Computed values

According to DFT (LDA), C6H4Br2O2Se in No. 7 (remark: doubtful) has an orientationally averaged effective hole mass (harmonic average) of 5.188 m₀.
According to DFT-PBEsol, CaPb2S3 in P-3m1 has an orientationally averaged effective hole mass (harmonic average) of 0.238 m₀, a Hill shear modulus of 33.79 GPa, a Young's modulus (Voigt–Reuss–Hill average) of 85.49 GPa, a C11 of 100.9 GPa and a C12 of 32.51 GPa.
According to DFT-PBEsol, Cd6HgTe7 in No. 160 (remark: doubtful: the gap is so narrow that the bands may be inverted) has an orientationally averaged effective hole mass (harmonic average) of 0.084 m₀.
According to DFT-r2SCAN, MgCd3Zn2S6 in P3m1 (-3% biaxial strain in the (11-20) plane) has an orientationally averaged effective hole mass (harmonic average) of 0.598 m₀, an E_strain of 12.28 meV/atom and a mean biaxial stress (tension positive) of -2.597 GPa.
At the rev-vdW-DF2 level, Bi6Se4S2Te3 in No. 12 shows an orientationally averaged effective hole mass (harmonic average) of 0.244 m₀ and a relative energy vs. Cm ordering of 0.289 meV/atom.
At the DFT-r2SCAN level, PbCd3SeTe3 in No. 25 ((001) biaxial strain, ε∥ = +1%, ε⊥ = 0) (remark: doubtful) shows an orientationally averaged effective hole mass (harmonic average) of 0.898 m₀.
According to DFT-PBEsol, Li2Ta2SeTe3 in P3m1 has an orientationally averaged effective hole mass (harmonic average) of 0.818 m₀, a Hill shear modulus of 39.89 GPa, a Young's modulus (Voigt–Reuss–Hill average) of 98.06 GPa, a C11 of 131.3 GPa and a C12 of 30.05 GPa.
At the DFT-HSE06 level, La2AgAuO4 in No. 2 (+2% axial strain along [010] at fixed cross-section) (remark: doubtful) shows an orientationally averaged effective hole mass (harmonic average) of 0.878 m₀.